DFT results

crystal	space group	system	method	remark	substitution energy [eV]
MgGeAs2	I-42d	In substituting for Ge, 1 in 8	HSE06 hybrid DFT	doubtful: it includes the strain energy of another functional's geometry	0.67
La4Pt3Zn	Pmm2	Hg substituting for Zn, 1 in 4	DFT (PBEsol)	-	-0.38
iron iridium silicide (Fe₃IrSi₄)	R3	Si-site Al (Al_Si) (next to 6 Fe, 1 Ir and 6 Si), 1 of 16 replaced	r2SCAN meta-GGA	doubtful: the cells may differ in a second way, such as a distortion that only some of them made, so their differences needn't come from the stated change	-0.16
MgNi2Sb	Fm-3m	Ag substituting for Ni, 1 in 16	SevenNet-l3i5 (machine-learned potential)	-	0.62
La₃CuSiS₇	P6₃	S-site Bi (Bi_S) (site 2 of 3), 1 of 14 replaced	SevenNet-l3i5 (machine-learned potential)	-	3.74
Ti₅Zn₂Al intermetallic	I4/mmm	Ti-site Nb (Nb_Ti) (next to 4 Al and 8 Ti), 1 of 20 replaced	BEEF-vdW	-	0.11
beta-WB	Cmcm	Al substituting for B, 1 in 14	HSE06 hybrid DFT	-	2.99
K₂SO₃ (potassium sulfite)	P3̄m1	O-site N (N_O), 1 of 18 replaced	DFT (PBEsol)	-	4.40
wolframite-type zinc molybdate	-	Mo-site Mn (Mn_Mo), 1 of 4 replaced	WC	doubtful: it includes the strain energy of another functional's geometry	4.52
Mn5Si3-type Zr₅Si₃	-	Si-site Pt (Pt_Si), 1 of 12 replaced	HSE06 hybrid DFT	-	0.57
yttrium scandium indium nitride (YSc₂In₃N₆)	Pmmm	N-site C (C_N) (next to 2 In and 4 Sc), 1 of 12 replaced	r2SCAN meta-GGA	-	3.68
Si₆C₅Ge	Pm	C-site B (B_C) (site 3 of 5), 1 of 10 replaced	DFT-LDA	doubtful: it includes the strain energy of another functional's geometry	0.29
shcherbinaite (vanadium pentoxide)	-	vanadium-site Cu (Cu_V), 1 of 8 replaced	r2SCAN meta-GGA	doubtful: it includes the strain energy of another functional's geometry	10.27
niobium silicide (Nb₃Si₂)	P4/mbm	Nb-site Pb (Pb_Nb) (6-fold site), 1 of 18 replaced	optPBE-vdW	doubtful: it includes the strain energy of another functional's geometry	4.42
yttrium zirconium oxide (Y₂ZrO₅)	C2/c	O-site N (N_O) (site 3 of 3), 1 of 20 replaced	DFT-LDA	doubtful: it includes the strain energy of another functional's geometry	5.70
CaLaRu₂Sn₂ intermetallic	P4mm	Sn-site Bi (Bi_Sn) (site 2 of 2), 1 of 8 replaced	HSE06 hybrid DFT	doubtful: it includes the strain energy of another functional's geometry	0.26
mitrofanovite Pt₃Te₄	-	Pt-site Al (Al_Pt) (next to 3 Pt and 3 Te), 1 of 12 replaced	HSE06 hybrid DFT	-	0.58
CoPdGe₂Si₂	R3m	Si-site In (In_Si) (4-fold site), 1 of 8 replaced	r2SCAN+SOC	doubtful: it includes the strain energy of another functional's geometry	0.12
CsK₂YbP₂O₈	P3̄m1	O-site N (N_O) (site 1 of 2), 1 of 16 replaced	DFT (PBEsol)	-	5.41
Hf3ZrSe7Te	P3m1	Cl substituting for Se (site 5 of 7), 1 in 21	PET-OMat-S (machine-learned potential)	doubtful: it includes the strain energy of another functional's geometry	-0.56
TaPd6Bi	P4/mmm	Pt substituting for Pd (next to 8 Pd and 4 Ta), 1 in 24	PET-OMAD-S (machine-learned potential)	-	-0.30
NaBC	P6̄m2	B-site Ge (Ge_B), 1 of 12 replaced	MS-PBEl	doubtful: it includes the strain energy of another functional's geometry	2.76
gold indium telluride (AuInTe₂)	P2₁	Te-site Sb (Sb_Te) (4-fold site), 1 of 16 replaced	PET-OMat-S (machine-learned potential)	-	0.71
ordered Ta₁.₇₅Nb₀.₂₅C	P3m1	C-site N (N_C) (site 4 of 4), 1 of 16 replaced	DFT-LDA	doubtful: it includes the strain energy of another functional's geometry	-1.57
BaGe₂ (barium digermanide)	Pnma	Ge-site Bi (Bi_Ge) (site 1 of 3), 1 of 32 replaced	DFT-LDA	doubtful: it includes the strain energy of another functional's geometry	0.36
tin oxide (Sn₅O₆)	P2₁/c	O-site N (N_O) (site 2 of 3), 1 of 24 replaced	r2SCAN meta-GGA	doubtful: it includes the strain energy of another functional's geometry	4.54
RuPdGeSi	Pmn2₁	Si-site Zn (Zn_Si), 1 of 8 replaced	PET-MAD-S 1.6 (machine-learned potential)	-	0.91
zirconium palladium oxide (ZrPd₂O₆)	P3̄1m	Pd-site Pt (Pt_Pd), 1 of 6 replaced	SevenNet-0 (machine-learned potential)	-	-0.81
LaGa₆ intermetallic	P4/nbm	Ga-site In (In_Ga) (5-fold site), 1 of 24 replaced	DFT-LDA	doubtful: it includes the strain energy of another functional's geometry	0.24
pyrochlore lanthanum stannate	-	Sn-site Nb (Nb_Sn), 1 of 8 replaced	HSE06 hybrid DFT	-	-2.68
MnFe₂Al intermetallic	I4/mmm	Al-site Zn (Zn_Al), 1 of 8 replaced	r2SCAN meta-GGA	doubtful: it includes the strain energy of another functional's geometry	2.96
titanium molybdenum vanadium sulfide (TiMo₂VS₈)	P3m1	Mo-site Sc (Sc_Mo) (site 1 of 2), 1 of 6 replaced	r2SCAN meta-GGA	doubtful: it includes the strain energy of another functional's geometry	-0.17